Calculated properties

When RaNiMn2O6 (Cmcm) is calculated with r²SCAN, the E_form is -2.14 eV per atom.
When MgMn5As4 (Aea2) is calculated with r²SCAN, the E_form is -0.48 eV per atom.